Computed values

At the LAK on r2SCAN geometries level, an O atom (bonded to 3 In and 1 Zn; 3.01 Å from the defect) at an O vacancy holding two H (charge +2; as one H on metal and a hydroxyl; the missing O was bonded to 3 In; nearest metals In at 1.9 Å, In at 2.3 Å, In at 2.7 Å, Zn at 3.3 Å and Zn at 3.4 Å) in amorphous ternary oxide containing indium and zinc in a mole ratio of 1 to 1 (remark: such values missed their lab check; a learned potential made the glass; includes a lasting rearrangement of the glass) shows a ¹⁷O C_Q of -2.73 MHz.

According to HSE06 on r2SCAN geometries, an O atom (bonded to 2 Ga and 2 Zn at 1.85 to 2.32 Å) in amorphous ternary oxide containing gallium and zinc in a mole ratio of 1 to 1 (defect-free, quenched sample 8) (remark: such values missed their lab check; a learned potential made the glass) has a ¹⁷O C_Q of 4.76 MHz.

According to LAK on r2SCAN geometries, an O atom (bonded to 1 In and 2 Ga; 3.11 Å from the defect) at an O vacancy holding one H (charge +1; as H on metal; the missing O was bonded to 3 Ga; nearest metals Ga at 1.6 Å, Ga at 2.8 Å, Ga at 2.9 Å, In at 3.1 Å and Ga at 3.5 Å) in amorphous In-Ga oxide (In:Ga = 1:2) (remark: such values missed their lab check; a learned potential made the glass) has a ¹⁷O C_Q of 5.87 MHz.

According to HSE06 on r2SCAN geometries, an O atom (bonded to 2 In and 2 Zn; 3.63 Å from the defect) at interstitial H (charge +1; as a hydroxyl; nearest metals Ga at 2.3 Å, In at 2.5 Å, Ga at 2.8 Å, In at 2.9 Å and Zn at 3.0 Å) in amorphous oxide with a metal composition of In:Ga:Zn = 5:1:3 (remark: such values missed their lab check; a learned potential made the glass; includes a lasting rearrangement of the glass) has a ¹⁷O C_Q of 2.85 MHz.

According to r2SCAN, an O atom (bonded to 3 Ga at 1.88 to 2.08 Å) in amorphous In-Ga oxide (In:Ga = 1:5) (defect-free, quenched sample 5) (remark: such values missed their lab check; a learned potential made the glass) has a ¹⁷O C_Q of 4.25 MHz and an asymmetry parameter of the nuclear quadrupole interaction of 0.43.

At the HSE06 on r2SCAN geometries level, an O atom (bonded to 1 Ga and 3 Zn at 1.85 to 2.06 Å) in amorphous In-Ga-Zn oxide (In:Ga:Zn = 1:3:6) (defect-free, quenched sample 8) (remark: such values missed their lab check; a learned potential made the glass) shows a ¹⁷O C_Q of -3.97 MHz.

According to LAK on r2SCAN geometries, an O atom (bonded to 4 In; 3.01 Å from the defect) (the higher in coupling of 2 such) at an O vacancy holding one H (charge +1; as H on metal; the missing O was bonded to 4 In; nearest metals In at 2.3 Å, In at 2.4 Å, In at 2.5 Å, In at 2.5 Å and In at 3.0 Å) in non-crystalline In2O3 (remark: such values missed their lab check; a learned potential made the glass) has a ¹⁷O C_Q of 3.17 MHz.

At the r2SCAN level, an O atom (bonded to 3 In; 2.99 Å from the defect) at an O vacancy with one H 3.5 Å away (charge -1; as H on metal; the missing O was bonded to 2 In and 1 Ga; the metals nearest to the vacant site are In at 1.7 Å, In at 1.8 Å, In at 2.1 Å, In at 3.0 Å and In at 3.6 Å) in amorphous oxide with a metal composition of In:Ga:Zn = 4:1:1 (remark: such values missed their lab check; a learned potential made the glass; it may ionize in a larger cell; metals trap two of the electrons, and in HSE06 such forms are almost never as stable as charge +1) shows a ¹⁷O C_Q of 5.58 MHz and an asymmetry parameter of the nuclear quadrupole interaction of 0.50.

At the LAK on r2SCAN geometries level, an O atom (bonded to 1 Ga and 3 Zn; 3.72 Å from the defect) at interstitial H (charge +1; as a hydroxyl; nearest metals Zn at 2.3 Å, Zn at 2.5 Å, Ga at 2.6 Å, Zn at 2.8 Å and Ga at 2.9 Å) in amorphous ternary oxide containing gallium and zinc in a mole ratio of 1 to 2 (remark: such values missed their lab check; a learned potential made the glass; includes a lasting rearrangement of the glass; the sign means little, as η is near 1) shows a ¹⁷O C_Q of -2.36 MHz.

At the r2SCAN level, an O atom (of a hydroxyl; neighbours Zn at 1.91 Å (which has 5 O), In at 2.10 Å (5 O); H at 1.005 Å; 1.0 Å from the defect) at interstitial H (charge -1; as a hydroxyl; nearest metals Zn at 2.3 Å, Zn at 2.6 Å, In at 2.7 Å, In at 2.7 Å and In at 3.0 Å) in amorphous In-Zn oxide (In:Zn = 5:1) (remark: such values missed their lab check; a learned potential made the glass; it may ionize in a larger cell; metals trap two of the electrons, and in HSE06 such forms are almost never as stable as charge +1; includes a lasting rearrangement of the glass; the sign means little, as η is near 1) shows a ¹⁷O C_Q of -4.76 MHz and an asymmetry parameter of the nuclear quadrupole interaction of 0.89.

At the HSE06 on r2SCAN geometries level, an O atom (bonded to 3 Ga; 3.33 Å from the defect) at interstitial H (charge -1; as a hydroxyl; nearest metals Ga at 2.4 Å, Ga at 2.6 Å, Ga at 3.0 Å, Ga at 3.4 Å and Ga at 3.4 Å) in non-crystalline Ga2O3 (remark: such values missed their lab check; a learned potential made the glass; metals trap two of the electrons; includes a lasting rearrangement of the glass) shows a ¹⁷O C_Q of 4.24 MHz.

At the r2SCAN level, an O atom (bonded to 3 Ga; 2.84 Å from the defect) at interstitial H (charge -1; as H on metal; nearest metals Ga at 1.6 Å, Zn at 2.4 Å, Ga at 2.8 Å, Zn at 2.9 Å and Ga at 3.0 Å) in amorphous oxide with a metal composition of In:Ga:Zn = 1:4:1 (remark: such values missed their lab check; a learned potential made the glass; usually not the lowest form at this charge; the sign means little, as η is near 1) shows a ¹⁷O C_Q of 3.87 MHz and an asymmetry parameter of the nuclear quadrupole interaction of 0.95.

According to r2SCAN, an O atom (bonded to 2 In and 2 Zn; 3.97 Å from the defect) at interstitial H (charge +1; as a hydroxyl; nearest metals Zn at 2.3 Å, Zn at 2.4 Å, Zn at 2.8 Å, Zn at 2.8 Å and Zn at 2.8 Å) in amorphous In-Zn oxide (In:Zn = 1:5) (remark: such values missed their lab check; a learned potential made the glass) has a ¹⁷O C_Q of -2.31 MHz and an asymmetry parameter of the nuclear quadrupole interaction of 0.47.

According to HSE06 on r2SCAN geometries, an O atom (bonded to 3 In and 1 Zn at 2.08 to 2.22 Å) in amorphous oxide with a metal composition of In:Ga:Zn = 10:1:1 (defect-free, quenched sample 5) (remark: such values missed their lab check; a learned potential made the glass) has a ¹⁷O C_Q of -4.48 MHz.

According to r2SCAN, an O atom (bonded to 1 In and 2 Ga; 2.75 Å from the defect) at an O vacancy holding one H (charge -1; as H on metal; the missing O was bonded to 2 In and 2 Ga; nearest metals Ga at 1.8 Å, In at 2.4 Å, Ga at 2.5 Å, In at 3.1 Å and In at 3.3 Å) in amorphous oxide with a metal composition of In:Ga:Zn = 2:3:1 (remark: such values missed their lab check; a learned potential made the glass; it may ionize in a larger cell; metals trap two of the electrons, and in HSE06 such forms are almost never as stable as charge +1) has a ¹⁷O C_Q of 4.20 MHz and an asymmetry parameter of the nuclear quadrupole interaction of 0.51.

According to r2SCAN, an O atom (bonded to 3 In and 1 Ga; 3.15 Å from the defect) at interstitial H (charge -1; as a hydroxyl; nearest metals In at 2.5 Å, Ga at 2.7 Å, In at 2.8 Å, In at 2.8 Å and Ga at 2.9 Å) in amorphous In-Ga oxide (In:Ga = 2:1) (remark: such values missed their lab check; a learned potential made the glass; it may ionize in a larger cell; metals trap two of the electrons, and in HSE06 such forms are almost never as stable as charge +1; includes a lasting rearrangement of the glass) has a ¹⁷O C_Q of 2.57 MHz and an asymmetry parameter of the nuclear quadrupole interaction of 0.66.

According to HSE06 on r2SCAN geometries, an O atom (bonded to 1 In, 1 Ga and 1 Zn; to 1 In, 1 Ga and 2 Zn without the defect; 3.83 Å from the defect) at interstitial H (charge +1; as a hydroxyl; nearest metals Ga at 2.5 Å, Ga at 2.5 Å, In at 2.8 Å, In at 2.8 Å and Ga at 3.2 Å) in non-crystalline InGaZnO4 (remark: such values missed their lab check; a learned potential made the glass; includes a lasting rearrangement of the glass) has a ¹⁷O C_Q of 4.87 MHz.

At the r2SCAN level, an O atom (bonded to 1 In, 1 Ga and 2 Zn; 3.17 Å from the defect) at an O vacancy (charge 0; the missing O was bonded to 1 In and 3 Zn; nearest metals Zn at 1.5 Å, Zn at 1.6 Å, Zn at 1.6 Å, In at 2.4 Å and Zn at 3.6 Å) in amorphous oxide with a metal composition of In:Ga:Zn = 1:1:4 (remark: such values missed their lab check; a learned potential made the glass) shows a ¹⁷O C_Q of 3.73 MHz and an asymmetry parameter of the nuclear quadrupole interaction of 0.24.

At the LAK on r2SCAN geometries level, an O atom (bonded to 1 In, 1 Ga and 1 Zn; to 1 In, 1 Ga and 2 Zn without the defect; 2.45 Å from the defect) at an O vacancy (charge +2; the missing O was bonded to 2 In, 1 Ga and 1 Zn; nearest metals In at 2.3 Å, Zn at 2.5 Å, Ga at 2.8 Å, In at 2.8 Å and Ga at 3.0 Å) in amorphous oxide with a metal composition of In:Ga:Zn = 1:1:2 (remark: such values missed their lab check; a learned potential made the glass) shows a ¹⁷O C_Q of 4.63 MHz.

At the r2SCAN level, an O atom (bonded to 3 In at 2.04 to 2.12 Å) (the lower in coupling of 2 such) in amorphous ternary oxide containing indium and zinc in a mole ratio of 2 to 1 (defect-free, quenched sample 3) (remark: such values missed their lab check; a learned potential made the glass) shows a ¹⁷O C_Q of 1.61 MHz and an asymmetry parameter of the nuclear quadrupole interaction of 0.72.

According to r2SCAN, an O atom (bonded to 2 In and 2 Ga at 1.90 to 2.20 Å) in amorphous ternary oxide containing indium and gallium in a mole ratio of 1 to 1 (defect-free, quenched sample 6) (remark: such values missed their lab check; a learned potential made the glass; the sign means little, as η is near 1) has a ¹⁷O C_Q of 1.54 MHz and an asymmetry parameter of the nuclear quadrupole interaction of 0.90.

According to HSE06 on r2SCAN geometries, an O atom (bonded to 2 In and 2 Ga; 3.25 Å from the defect) at an O vacancy holding two H (charge +2; as one H on metal and a hydroxyl; the missing O was bonded to 3 In and 1 Ga; nearest metals In at 2.1 Å, Ga at 2.2 Å, In at 2.2 Å, In at 2.5 Å and In at 3.4 Å) in amorphous ternary oxide containing indium and gallium in a mole ratio of 3 to 1 (remark: such values missed their lab check; a learned potential made the glass) has a ¹⁷O C_Q of 0.97 MHz.

At the r2SCAN level, an O atom (bonded to 2 Ga and 1 Zn; 3.01 Å from the defect) at interstitial H (charge -1; as H on metal; nearest metals Zn at 1.6 Å, Zn at 1.7 Å, Zn at 2.8 Å, Ga at 3.0 Å and Zn at 3.1 Å) in amorphous ternary oxide containing gallium and zinc in a mole ratio of 2 to 1 (remark: such values missed their lab check; a learned potential made the glass; usually not the lowest form at this charge) shows a ¹⁷O C_Q of 4.68 MHz and an asymmetry parameter of the nuclear quadrupole interaction of 0.79.

According to r2SCAN, an O atom (bonded to 2 Ga and 1 Zn; 3.76 Å from the defect) at an O vacancy holding one H (charge +1; as H on metal; the missing O was bonded to 2 Ga and 1 Zn; nearest metals Ga at 1.6 Å, Zn at 2.3 Å, Ga at 2.8 Å, Ga at 2.8 Å and Ga at 3.2 Å) in amorphous ternary oxide containing gallium and zinc in a mole ratio of 5 to 1 (remark: such values missed their lab check; a learned potential made the glass) has a ¹⁷O C_Q of 4.70 MHz and an asymmetry parameter of the nuclear quadrupole interaction of 0.21.

At the LAK on r2SCAN geometries level, an O atom (bonded to 1 In, 1 Ga and 2 Zn; 3.72 Å from the defect) at interstitial H (charge +1; as a hydroxyl; nearest metals Zn at 2.3 Å, Ga at 2.5 Å, Zn at 2.5 Å, In at 2.7 Å and Ga at 2.9 Å) in amorphous oxide with a metal composition of In:Ga:Zn = 2:1:2 (remark: such values missed their lab check; a learned potential made the glass) shows a ¹⁷O C_Q of 1.15 MHz.

According to LAK on r2SCAN geometries, an O atom (bonded to 2 In and 1 Ga; 2.44 Å from the defect) at an O vacancy holding two H (charge 0; as two H on metals; the missing O was bonded to 1 In, 1 Ga and 1 Zn; nearest metals Ga at 1.8 Å, Zn at 1.9 Å, In at 2.2 Å, Ga at 3.2 Å and Ga at 3.5 Å) in amorphous oxide with a metal composition of In:Ga:Zn = 3:2:1 (remark: such values missed their lab check; a learned potential made the glass) has a ¹⁷O C_Q of 4.50 MHz.

According to HSE06 on r2SCAN geometries, an O atom (bonded to 2 Ga and 1 Zn at 1.83 to 2.01 Å) in amorphous oxide with a metal composition of In:Ga:Zn = 1:2:1 (defect-free, quenched sample 8) (remark: such values missed their lab check; a learned potential made the glass) has a ¹⁷O C_Q of 5.71 MHz.

At the r2SCAN level, an O atom (bonded to 4 Zn at 1.93 to 2.03 Å) in amorphous ternary oxide containing gallium and zinc in a mole ratio of 1 to 5 (defect-free, quenched sample 3) (remark: such values missed their lab check; a learned potential made the glass) shows a ¹⁷O C_Q of -1.97 MHz and an asymmetry parameter of the nuclear quadrupole interaction of 0.49.